According to PET-OMAD-S (machine-learned potential), zinc-blende AlAs has a bulk modulus of 67 GPa. As measured, it has a bulk modulus of 77 GPa (zincblende). At the PBEsol level, 2H-SiC (external pressure of 10 GPa) shows a bulk modulus of 261 GPa. In the lab, SiC (phase not stated) at ambient pressure shows a bulk modulus of 224 GPa. At the PET-OMAD-S (machine-learned potential) level, MoSi2-type HfPd₂ shows a bulk modulus of 164 GPa. At the PBEsol level, InCu2Sb (P-6m2) shows a bulk modulus of 92 GPa. At the PET-OMAD-S (machine-learned potential) level, half-Heusler MgPdSb (F-43m) shows a bulk modulus of 84 GPa. According to PBEsol, beta-Sn (I4₁/amd) has a bulk modulus of 57 GPa. Measurements on it find a bulk modulus of 56.6 GPa (β-Sn (white), 295 K). According to PBEsol, ordered PbTe₀.₅Se₀.₅ (P4/mmm) has a bulk modulus of 50 GPa. According to PET-OMat-S (machine-learned potential), TiWCo6 (P-6m2) has a bulk modulus of 219 GPa.